Within r²SCAN+rVV10, a free-standing (001) film of 10 cation layers cut from rutile (P42/mnm) TiO2 (2×2 cell, with 8 HF taken up on each face per 84 Å² cell) (remark: not checked against measurements; sensitive to the arrangement of H) is found to have a ⟨d_bond⟩ in cation layer 1 from the higher-E_vac face of 1.898 Å, a ⟨d_bond⟩ in cation layer 2 from the higher-E_vac face of 1.938 Å, a ⟨d_bond⟩ in cation layer 3 from the higher-E_vac face of 1.949 Å, a ⟨d_bond⟩ in cation layer 4 from the higher-E_vac face of 1.952 Å, a ⟨d_bond⟩ in cation layer 5 from the higher-E_vac face of 1.953 Å and a ⟨d_bond⟩ in cation layer 6 from the higher-E_vac face of 1.953 Å.

a free-standing (101) film of 6 cation layers cut from rutile (P42/mnm) GeO2 (2×1 cell, with 1 × (O replaced by 2 F) on each face per 46 Å² cell) was studied in r²SCAN+rVV10 (remark: not checked against measurements), where its average bond distance in metal layer 1 counting inward from the surface (mean of top and bottom) equals 1.817 Å, its average bond distance in metal layer 2 counting inward from the surface (mean of top and bottom) equals 1.885 Å and its average bond distance in metal layer 3 counting inward from the surface (mean of top and bottom) equals 1.888 Å.

Within r²SCAN+rVV10, an unsupported 6-cation-layer HfO2 (100) slab cleaved from the cubic Fm-3m phase (1 H2O adsorbed on each surface per 25 Å² cell) (remark: not checked against measurements; the film left that phase as it relaxed, and what it became depends on the search) is found to have an average bond distance in metal layer 1 counting inward from the surface (mean of top and bottom) of 2.102 Å, an average bond distance in metal layer 2 counting inward from the surface (mean of top and bottom) of 2.127 Å and an average bond distance in metal layer 3 counting inward from the surface (mean of top and bottom) of 2.131 Å.

Within r²SCAN+rVV10, a free-standing (11-20) film of 10 cation layers cut from wurtzite (P63mc) ZnO (with 1 × (O replaced by 2 Cl) on each face per 29 Å² cell) (remark: not checked against measurements) is found to have an average bond distance in metal layer 1 counting inward from the surface (mean of top and bottom) of 2.117 Å, an average bond distance in metal layer 2 counting inward from the surface (mean of top and bottom) of 1.989 Å, an average bond distance in metal layer 3 counting inward from the surface (mean of top and bottom) of 1.975 Å, an average bond distance in metal layer 4 counting inward from the surface (mean of top and bottom) of 1.968 Å and an average bond distance in metal layer 5 counting inward from the surface (mean of top and bottom) of 1.970 Å.